Simulation summary

Within HISS, interstitial H near the Ge(110)/GeO2 interface (on the a-GeO2 side, 1.8 Å from interface 2, bonds to O: 1 at charge +1, 1 at charge -1) (remark: one site in one model; one charge is only metastable; the H stays a proton, with its electrons on the stack's own atoms; its depth differs with its charge; the same calculation in HSE06 missed its lab check) is found to have a +1/0 CTL with respect to the VBM of Ge of 1.19 eV and a +1/-1 CTL with respect to the VBM of Ge of 0.98 eV.
a complex of one oxygen vacancy and 2 hydrogen atoms near the interface of Al2O3 on Ge(001) (located 0.4 Å into the amorphous Al2O3 film from interface 1, the upper (001) germanium surface) was studied in HSE (remark: one site in one model; the passivant doesn't stay bonded at the defect; includes a wider rearrangement of the stack; its rebonding leaves an atom further out short of a bond; this method missed its lab check), where its +2/0 CTL with respect to the VBM of Ge equals 0.03 eV.